Computed values

Calculations on MnFe2O4 in F-43m, cubic (at the lattice parameters of MnAl2O4) with HSE06 yield a net moment of 0.29 μB per atom. In experiments on unstrained MnFe2O4 (spinel, Fd-3m), the saturation moment per atom is 0.714 μB (0 K).
With LDA, we obtain for IrNiGe in P63/mmc, hexagonal (remark: doubtful: it includes the strain energy of another functional's geometry) an energy of formation of -0.20 eV per atom.
With LDA, we obtain for MnSiSb2 in P3m1 (+3% biaxial strain in the (0001) plane) a volume of 26.3 Å³ per atom.
Calculations on Li2TaSbO6 in R3, rhombohedral with HSE06@PBE yield a calculated band gap of 5.13 eV.